MEAM (force field) gives rhombohedral Fe5Mn3 in R-3m (remark: not the ground state) a bulk modulus of 157 GPa. optB86b-vdW gives an isolated sheet of monoclinic PtZrSSe3 in Pm (3 layers) (remark: doubtful) an ionization potential of 5.19 eV. HISS+SOC gives the (100) surface of HfNi2Cu in I4/mmm (3.8 Å film) (remark: doubtful: it includes the strain energy of another functional's geometry) a surface energy of 2.23 J/m2. PET-MAD-S 1.6 (machine-learned potential) predicts that orthorhombic Pt3Pd5Si in Imm2 has a shear modulus (Hill average) of 33.23 GPa, a Young's modulus (Hill average) of 93.81 GPa, a highest zone-centre vibration of the computed cell of 222.8 cm⁻¹, a Poisson's ratio (Hill average) of 0.411, a longitudinal speed of sound in a polycrystal of 3.925 km/s and a transverse speed of sound in a polycrystal of 1.523 km/s. r2SCAN meta-GGA gives N-site Se in delta′-NbN (1 in 18) a lattice constant a of 3.004 Å, a lattice constant c of 5.663 Å, a mean distance from the doped site to its 6 nearest neighbours of 2.411 Å and a change in volume per atom of 3.836 %. BEEF-vdW gives tetragonal PdIr4Sc5(110) in P4/mmm (4.5 Å film) (remark: doubtful: it includes the strain energy of another functional's geometry) a surface energy of 1.58 J/m2. HISS gives CdCoOS in P4/nmm a magnetic moment of 0.71 μB/atom. HSE06 hybrid DFT predicts that CdGeN2 in Pna21 has a volume of 13.1 Å³/atom. HISS predicts that Ni-site Co in tetragonal CuNi2Mo in P4/mmm (1 in 16) has a density of states within about 0.4 eV of the Fermi level of 0.431 states/eV per atom. rev-vdW-DF2 predicts that BaPb3 in R-3m has a density of states within about 0.4 eV of the Fermi level of 0.525 states/eV per atom. r2SCAN meta-GGA predicts that a neutral O-site vacancy (next to 3 Ca and 3 V) in monoclinic VCa2O3 in C2/m (48-atom cell) has a mean outward shift of the defect site's first shell of neighbours of -0.001 Å and a largest shift of a host atom of 0.054 Å. optB88-vdW predicts that Ag substituting for Mg in MgO in Fm-3m (1 in 16) has a net spin moment of the cell of 1 μB and a largest spin moment on one atom of 0.406 μB. DFT-LDA predicts that the (10-11) surface of NiCu in R-3m (8.5 Å film) (remark: doubtful: it includes the strain energy of another functional's geometry) has a surface energy of 2.82 J/m2. MACE-MPA-0 (machine-learned potential) gives monoclinic Sc3NO3 in P21/m a bulk modulus of 160 GPa. r2SCAN+D3(BJ)-ATM gives trigonal Cu2YLaSi2(11-20) in P-3m1 (8.3 Å film) (remark: doubtful: the cells may differ in a second way, such as a distortion that only some of them made, so their differences needn't come from the stated change) a density of states within about 0.2 eV of the Fermi level of 0.335 states/eV per atom. r2SCAN+rVV10 predicts that orthorhombic Co2CuSrF8(010) in Cmmm (10.8 Å film) has a largest spin moment on one atom of 2.751 μB. DFT (PBEsol) predicts that Ge substituting for Al in Co3PtAl4 in P4/mmm (1 in 16) has a density of states within about 0.4 eV of the Fermi level of 0.486 states/eV per atom. DFT (PBEsol) predicts that monoclinic SnIn2Ag8(001) in C2/m (12.7 Å film) has a density of states within about 0.2 eV of the Fermi level of 0.342 states/eV per atom. r2SCAN meta-GGA gives Rb-site Cs in rhombohedral RbBrF2 in R-3m (12.5% Cs) a computed widest gap near the Fermi level of 3.448 eV and a computed gap between filled and empty levels of 3.448 eV. r2SCAN meta-GGA predicts that As substituting for Ge in Mn2CoGe in P4/mmm (1 in 8) has a density of states within about 0.4 eV of the Fermi level of 0.611 states/eV per atom, a spin polarisation near the Fermi level of -21.32 %, a net spin moment of the cell of 55.4 μB and a largest spin moment on one atom of 2.844 μB. r2SCAN+rVV10 gives As-site Re (6-fold site) in monoclinic As2Se3 in C2/m (1 in 12) a substitution energy of 0.62 eV. DFT (PBEsol) predicts that Au-site Ag in rhombohedral Sn6AuCo in R-3 (1 in 4) has a density of states within about 0.4 eV of the Fermi level of 0.521 states/eV per atom. DFT (PBEsol) gives orthorhombic AlGaMn in Amm2 a bulk modulus of 113 GPa. TM predicts that Si-site Na in trigonal AlCo2Si2 in P-3m1 (25% Na) has a density of states within about 0.4 eV of the Fermi level of 0.647 states/eV per atom.